{"formula": "Ba3Sc2O5Te", "sg": "P4/mmm", "xc": "an independent-particle absorption spectrum (r²SCAN, shifted to G0W0's gap)", "birefringence value (Δn) at λ = 285 nm": 0.230, "285 nm refractive index": 2.59, "calculated energy of the absorption threshold above the fundamental gap [eV]": 0.26}